Calculated properties

1. Mg2Mo2FeO8 (Cmce): PBE+U net magnetization 0.15 μB/atom
2. ScGe2SbS5, 2D sheet, in-plane εxx = εyy = +1%: TPSS (remark: doubtful) valence band maximum below the vacuum level 6.56 eV